First-principles data

Formula	Symmetry	Case	Theory	Remark	Result
HCO adsorbed on CO-precovered Ir(111) with 7.8 CO per nm²	-	1.03 nm² surface supercell	RPBE//rev-vdW-DF2	the same calculation in rev-vdW-DF2 missed its lab check on clean surfaces; the layer rearranges into a higher form than its reference, and a lower one may exist	formation energy referenced to gas-phase CH4, H2O and H2 2.47 eV; change in adsorption energy relative to the clean surface (positive = weaker binding) 0.68 eV
GaAl3P4	P-43m	Ir on the Ga site, alloy with ordered site occupancies	r2SCAN with HSE06 band edges	spin-orbit coupling matters here, and is left out; less sure for a partly filled d or f shell	ε(2+/+) − E_v 0.39 eV; E_c − ε(2+/+) 1.92 eV; ε(+/0) − E_v 1.03 eV; E_c − ε(+/0) 1.28 eV; ε(0/-) − E_v 1.46 eV; E_c − ε(0/-) 0.85 eV
Sb-doped 2H-MoTe2 (P63/mmc) with 2.08% of Te sites substituted (5.4×10²⁰ cm⁻³)	-	layered crystal in bulk form, ordered neutral dopants, lattice vectors from the r2SCAN+rVV10-relaxed undoped crystal	r2SCAN on r2SCAN+rVV10 geometries	not checked against measurements	Δ(E_V − E_F) due to SOC for the undoped host with rigid bands at the same hole concentration p -0.018 eV
SiH3N(CH3)2* → SiH2N(CH3)2* + H* on Si-terminated C54-TiSi2(111) with 10.3 Cl/nm² preadsorbed	-	1.36 nm² surface supercell	rev-vdW-DF2	this method missed its lab check on clean surfaces' barriers; the layer has a lower arrangement that the search missed; the surface itself rearranges; counts from the reactant's rearranged layer; the top may be too high, as its layer is in a higher form than the reactant's; may include a further rebuilding of the surface; it binds differently on the clean surface	change in apparent activation energy relative to the clean surface, both measured from the gas phase 1.95 eV
outward C diffusion at NiAl(100) (Al-terminated)	-	1.5 × 10¹⁴ C atoms/cm², migration from the most favorable site 2.15–4.3 Å deep to the most favorable one no deeper than 2.15 Å	BEEF-vdW on rescaled rev-vdW-DF2 geometries	not checked against measurements; not the effective barrier, as the route passes a lower minimum that would trap the atom	E_TS − E_IS without zero-point energy 0.06 eV
OH⁻-mediated Hf–O bond scission in the HfO2 model cluster Hf(OH)F2-OHf(OH)3 in water	-	hydrolysis in 1 M etchant with 3 extra explicit solvent waters	ωB97M-V/C-PCM//B3LYP-D4	this method missed its lab check; includes the metal's uptake of water; the metal may hold too few waters; forms with a further bridge, which can be much lower, were left out	free energy of the pre-reaction complex with respect to the isolated reactants at 25 °C -248.0 kJ mol⁻¹; Gibbs energy of the activated complex for hafnium–oxygen bond rupture minus that of the isolated reactants at 25 °C -172.7 kJ mol⁻¹; relative free energy of the product complex (PC) at 25 °C, with the sum of the isolated reactants set to zero -190.7 kJ mol⁻¹
cubic GaAs	-	Pd on the Ga site, charge -1, spin 1, about C3v symmetry, nucleus: As with 4 Ga at 2.45 to 2.47 Å, 6.18 Å from the atom with the most spin, mean of 6 alike	DD-PBE0 on HSE06 geometries	the ground state is unsure; sensitive to the k-mesh; rough, as it's sensitive to the k-mesh	quadrupole coupling constant e²qQ/h of ⁷⁵As -8.17 MHz
amorphous indium zinc oxide with an atomic In:Zn ratio of 1:5	-	Zn atom (bonded to 4 O at 1.88 to 2.17 Å) (the higher in coupling of 2 such), defect-free quenched configuration #4	r2SCAN with semicore states	such values missed their lab check; a learned potential made the glass	QCC C_Q for Zn-67 42.4 MHz
PtF6·(CH3)2NNH2 adduct preceding gas-phase protolysis to Pt(CH3N(CH3)NH)F5 and HF	-	triplet state	ωB97X-D3(BJ)	-	H-F bond distance (bond that forms during the reaction) 1.66 Å; H–F Mayer BO (bond made in the reaction) 0.11
amorphous Ga-Zn oxide (Ga:Zn = 2:1)	-	Ga atom (bonded to 4 O at 1.83 to 1.89 Å) (the higher in coupling of 2 such), defect-free, quenched sample 6	LAK on r2SCAN geometries	such values missed their lab check; a learned potential made the glass	⁷¹Ga quadrupole coupling constant (C_Q) 12.0 MHz
clean In0.5Ga0.5As(110) surface	-	etch step CH2F2(g) → CH2F (on 1 As) + F (on 1 Ga) (CH2F2 breaking its C-F bond), 1.46 nm² supercell	r2SCAN+rVV10	the alloy is an ordered stand-in; charges from the smooth valence density	Bader charge of the reacting Ga atom at the transition state 0.93 e; Bader charge of the reacting C atom at the transition state 0.76 e; Bader charge of the reacting F atom at the transition state -0.68 e
amorphous InGaZnO4 with a low mass density of 5.24 g cm⁻³	-	O atom (of those within 4 Å) whose 1s level changes most at an O vacancy (charge 0)	LAK ΔSCF on r2SCAN geometries	not checked against measurements; a learned potential made the glass; some sites aren't minima in HSE06; some sites include a lasting rearrangement of the glass	site-averaged O 1s CLS (33 sites, site BE minus mean O BE in the defect-free film) 0.05 eV; O 1s core-level shift (CLS) from the mean O 1s BE of the defect-free film, minimum across 33 sites -0.81 eV; ΔBE(O 1s) relative to the O mean in the defect-free film (max of 33 sites) 0.90 eV; site-to-site variation (1σ) in the O 1s core-level shift across 33 sites 0.45 eV
(Al_Zr, V_O) defect pair at the 180° domain wall parallel to (010) in the polar orthorhombic Pca2₁ phase of ZrO2	-	tetragonal distortion in antiphase across a Pbca-like boundary, polar layers not offset, net charge +1, pair at nonpolar parent coordinates (0, 0, 0) and (-0.25, -0.25, -0.25), O site of coordination number 3, 54 Å² of boundary per pair, boundary motion with O traversing the cation plane	HSE06 on r2SCAN+rVV10 geometries	not checked against measurements	clean-wall barrier for an equal wall area 0.768 eV
inward diffusion of B at the Al-terminated Al3Ti(110) surface	-	1.4 B atoms/nm², from its most stable site on the surface to that up to 2.15 Å deep	rev-vdW-DF2	not checked against measurements; the highest saddle may be that of a move along the surface	ZPE correction to E_a -0.02 eV
rutile GeO2	P42/mnm	Al–Ga complex (Al_Ge–Ga_Ge), most stable configuration of each charge state	hybrid DFT (HSE06)	the pair may not be bound; not checked against measurements	V_rel (q = -2, E_F = VBM) 3.9 Å3; ΔV_rel (q = -2, E_F = E_C) -13.0 Å3; dΔE_f/dε for (001) in-plane biaxial strain (positive in tension), q = -2, ε_F = 0 at the VBM -79 meV/%; formation energy change per unit tensile strain under [100] uniaxial stress, q = -2, E_F at the valence band maximum -22 meV/%
a free-standing (101) film of 6 cation layers cut from tetragonal (P42/nmc) ZrO2	-	indexed on a 3.6 × 3.6 × 5.2 Å cell, bare, doped with 2 Dy for Zr and 1 O vacancy per 45 Å² cell, dopants in the middle layers	r2SCAN+rVV10	not checked against measurements; the doped film is only metastable; the k-mesh can miss a band edge; 4f levels left out	IP (surface with the higher vacuum level) 7.14 eV; ionisation energy I measured to the lower of the slab's two vacuum levels 7.10 eV; depth of the conduction band minimum below the higher of the two surface vacuum levels 2.90 eV; electron affinity of the surface with the lower vacuum level 2.85 eV; computed band gap E_g (counting any surface states) 4.25 eV
TS1 for aqueous acid hydrolysis of the Si-N bond in the silicon nitride cluster Si(NH2)2(OH)-NHSiH3 with H3O⁺	-	1 further explicit water, etchant at 1 mol/L, associative path; at this point: Si-O forms	B3LYP-D4/C-PCM	-	distance between the central Si and the leaving N 1.705 Å; imaginary frequency (absolute value) 108 cm⁻¹; silicon–oxygen separation along the forming bond 2.367 Å; angle between the forming bond and the leaving-group bond 86 °
amorphous indium gallium oxide with an atomic In:Ga ratio of 2:1	-	O atom (bonded to 3 In and 1 Ga; 3.48 Å from the defect) at an O vacancy (charge 0; the missing O was bonded to 1 In and 2 Ga; nearest metals Ga at 1.7 Å, Ga at 2.0 Å, In at 2.4 Å, In at 2.9 Å and Ga at 3.7 Å)	HSE06 on r2SCAN geometries	such values missed their lab check; a learned potential made the glass; it may ionize in a larger cell; the sign means little, as η is near 1	C_Q (e²qQ/h) of ¹⁷O 1.60 MHz
Ge	Fd-3m	ordered alloy with As on 1 of 16 Ge sites, charge-neutral Ge15As cell with F-43m symmetry, under [111] uniaxial tensile stress, remaining stresses zero	DFT (r2SCAN)	-	energy relative to the unstrained structure at 1% tensile strain 0.6 meV/atom; energy relative to the unstrained structure at 2.5% tensile strain 4.3 meV/atom; energy relative to the unstrained structure at 5% tensile strain 18.0 meV/atom; energy relative to the unstrained structure at 7.5% tensile strain 39.9 meV/atom; energy relative to the unstrained structure at 10% tensile strain 69.4 meV/atom; energy relative to the unstrained structure at 12.5% tensile strain 105.2 meV/atom
m-HfO2	-	Fe on the Hf site	r2SCAN with HSE06 band edges	such peaks were too low in GaN; this method missed its lab check on levels	emission maximum assuming radiative hole capture by a center of charge -2 2.92 eV
freestanding (111)-oriented monoclinic HfO2 (P21/c) thin film with a thickness of 6 cation layers	-	bare, defects per 49 Å²: 2 La on Hf and 1 V_O, dopant position: cation layer 1 (surface)	r2SCAN+rVV10	not checked against measurements	avg. effective CN of La 5.8; average nearest-neighbor bond length of La 2.421 Å; average Bader charge on the lanthanum atoms 2.17 e; distance between the two closest La atoms 3.87 Å; shortest La–V_O distance 2.05 Å; mean per-bond change in bond vector at large distances from the dopants 0.01 Å
organosilicate glass (SiCOH) with one methyl group to each Si (modelled as Si22C22O33H66)	-	reaction Si-CH3 + CH3OH → Si-OCH3 + CH4 of one molecule with one Si-CH3 bond, at one 1.85 Å bond picked for a low product, with the attacked Si bonded to 3 O and 1 C, and the leaving C to 3 H and 1 Si at angles of 111°, 111° and 112° to the bond	r2SCAN+rVV10	not checked against measurements; the glass is a bond-switching model	initial-state energy (molecule next to the bond) referenced to the free gas and the bare glass -0.04 eV
HfSiO4	I41/amd	Sn on the Hf site, spin magnetic moments of 1 and 0 μB in charge states -1 and -2, respectively	DD-r2SCAN	one charge is never the lowest (negative U); such values missed their lab check	0 K emission peak width (FWHM) for capture of a CBM electron by the -1 charge state 0.65 eV; FWHM at 0 K of the luminescence from hole capture by a centre of charge -2 0.63 eV
wurtzite GaN	-	Be–vacancy complex (Be_Ga–V_Ga), most stable configuration of each charge state	DFT (r2SCAN)	the pair may not be bound; not checked against measurements	lowest principal value of the force dipole tensor at defect charge q = -3, Fermi level at the top of the valence band (positive when it dilates the crystal) -7.2 eV; intermediate principal value of the elastic dipole tensor (positive = expansive) for charge state -3, Fermi level at the VBM -5.2 eV; highest principal component of the elastic dipole tensor, P_max (charge state -3, Fermi level at the valence band maximum, positive for expansion of the host) 1.3 eV